formula & space group & method & remark & ΔH_mix relative to Zr2PdSb3 (P-4m2) and Zr2PdBi3 (P-4m2) [meV atom⁻¹] \\
\hline
Zr4Pd2BiSb5 & I-42m & r2SCAN & doubtful & 15.89 \\